Computed values

Compound & Symmetry & System & Method & Remark & Engineering shear strain γ$_m$ corresponding to the stress maximum [%] \\
\hline
NbP & #109 & structure type NbAs, shear plane (001), shear direction [110], other σ$_{ij}$ = 0 & PBEsol & not checked against measurements & 21 \\
SnO$_2$ & #136 & rutile-type, (110)[001] shear, all other stress components relaxed & r2SCAN & not checked against measurements & 28 \\
GaP & #216 & fully relaxed (111)[$\bar{1}$$\bar{1}$2] shear deformation & r2SCAN & not checked against measurements & 30.2 \\